DFT results

amorphous SiO2 of low density, one HF molecule, at one cell's bottleneck, centred 2.9 Å from the nearest atom of the undisturbed glass, closest contact H to O 2.25 Å; rev-vdW-DF2 on r²SCAN+rVV10 geometries (remark: not checked against measurements; the glass is a bond-switching model; a lower path may be missing); ETS − E_gas for permeation (TS: highest point of the easiest path through the glass, gas: free-gas reference state): -0.17 eV; overall diffusion barrier along the optimal minimum-energy path (MEP) through the glass, referenced to the lowest-energy site: 0.23 eV